Calculated properties

compound & system & functional & remark & log10 of the forward rate constant in s⁻¹ (200 °C, per site at unit coverages) & log10 of the forward rate constant in s⁻¹ (300 °C, per site at unit coverages) & log10 of the forward rate constant in s⁻¹ (400 °C, per site at unit coverages) \\
\hline
the reaction Mo(CH2CHCHCH2)3* + O* → Mo(CH2CHCHCH2)2* + CH2CHCH(CH2)O* on Mo(110) precovered with 9.1 O per nm² & 1.75 nm² cell & harmonic transition-state theory on rev-vdW-DF2 & this method missed its lab check on clean surfaces' barriers; the barrier may be too high, as the path starts above the reactants' lowest state; the layer rearranges into a higher form than its reference, and a lower one may exist; only an estimate, as no saddle converged; may be too fast, as any rise to the separated fragments isn't counted & -22.8 & -16.1 & -11.4 \\